Q: What does RPBE+U give for PrNi2Si2 in I4/mmm (remark: doubtful: the cell isn't fully relaxed)?
A: The net magnetic moment is 0.4 μB/atom.

Task: estimate the WC result for hexagonal CoCu in P-6m2, No. 187.
Answer: net magnetic moment 0.8 μB/atom

Q: What does LDA give for ScVSe2Te2 in P-6m2 ((0001) plane strained biaxially by -1%)?
A: The net magnetic moment is 0.1 μB/atom.

Task: estimate the r²SCAN result for tetragonal RuTiSr$_2$O$_6$ in P4/mmm, No. 123 (+0.8% equibiaxial strain in (001)) (remark: doubtful).
Answer: net magnetic moment 0.2 μB/atom